DFT results

Task: estimate the ωB97X-D3(BJ) result for the gas-phase silylation SiH3I + SiH4 → Si2H6 + HI.
Answer: entropy change of the reaction at 298 K and 1 bar 4.6 J/(mol K) and zero-point vibrational energy contribution to the heat of reaction -6.0 kJ/mol

Task: estimate the ωB97X-D3(BJ) result for the gas-phase reaction RuO4 + Si(NH2)(OSiH3)3 → RuO3(NHSi(OSiH3)3)(OH) (second reactant: a molecular model of an amino group on oxide; surface modeled: silicon oxynitride) (remark: a species has a lower, rearranged form).
Answer: entropy change of the reaction at 298 K and 1 bar -190.7 J/(mol K) and zero-point vibrational energy contribution to the heat of reaction 7.7 kJ/mol

Task: estimate the ωB97X-D3(BJ) result for the gas-phase reaction Hf(MeCp)2(CH3)2 + Si(OH)(NH2)3 → Hf(OSi(NH2)3)(MeCp)(CH3)2 + MeCpH (second reactant: a molecular model of a silanol on nitride; surface modeled: silicon nitride; MeCpH: 1-methylcyclopentadiene).
Answer: entropy change of the reaction at 298 K and 1 bar 34.0 J/(mol K) and zero-point vibrational energy contribution to the heat of reaction -8.3 kJ/mol

Task: estimate the ωB97X-D3(BJ) result for the reaction Pt(CH$_3$)$_2$(CO)$_2$(g) + SiH$_4$(g) → Pt(SiH$_3$)(CH$_3$)(CO)$_2$(g) + CH$_4$(g).
Answer: entropy change of the reaction at 298 K and 1 bar -4.1 J/(mol K) and zero-point vibrational energy contribution to the heat of reaction 5.2 kJ/mol

Task: estimate the ωB97X-D3(BJ) result for the vapor-phase conversion of TiI4 and AlH3 into TiHI3 and AlH2I by exchange of ligands.
Answer: entropy change of the reaction at 298 K and 1 bar 40.4 J/(mol K) and zero-point vibrational energy contribution to the heat of reaction 2.4 kJ/mol

Task: estimate the ωB97X-D3(BJ) result for the gas-phase reaction Si(CH3)3(N(CH3)2) + cyclo[OSiH2OSiH2OSiH2] → Si(CH3)3(OSiH2OSiH2OSiH2N(CH3)2) (second reactant: a molecular model of a siloxane ring of three Si; surface modeled: silica).
Answer: entropy change of the reaction at 298 K and 1 bar -156.9 J/(mol K) and zero-point vibrational energy contribution to the heat of reaction 3.8 kJ/mol

Task: estimate the ωB97X-D3(BJ) result for the gas-phase ligand exchange MoH2Cp2 + Zn(C2H5)2 → MoH(C2H5)Cp2 + ZnH(C2H5).
Answer: entropy change of the reaction at 298 K and 1 bar -21.7 J/(mol K) and zero-point vibrational energy contribution to the heat of reaction 0.9 kJ/mol

Q: What does ωB97X-D3(BJ) give for the gas-phase reaction Si(CH3)3(N(CH3)2) + Si(OCH3)(OSiH3)3 → Si(CH3)3(OSi(OSiH3)3) + N(CH3)3 (second reactant: a molecular model of a methoxy group; surface modeled: silica)?
A: The entropy change of the reaction at 298 K and 1 bar is -47.3 J/(mol K) and the zero-point vibrational energy contribution to the heat of reaction is 2.9 kJ/mol.